First-principles data

crystal & system & theory & remark & result \\
\hline
Pt(CH3)(cod) adsorbed on Si-terminated PtSi(011) (axes b < a < c) & cod: 1,5-cyclooctadiene & RPBE//rev-vdW-DF2 & the same calculation in rev-vdW-DF2 missed its lab check & formation energy (against Pt(s), CH4(g) and H2(g)) 9.69 eV \\
amorphous gallium zinc oxide (2:1 Ga:Zn) with one O replaced by N & O site, originally CN = 3 with r(O–Ga) = 1.82, 1.84 Å and r(O–Zn) = 1.95 Å, E$_{C}$ − E$_{F}$ = 0, w.r.t. ½N$_{2}$ and ½O$_{2}$ & r²SCAN & a learned potential made the glass; not checked against measurements, and a related check on crystals missed; one site in one model & formation energy (charge +1) 5.88 eV; formation energy (charge -1) 3.80 eV \\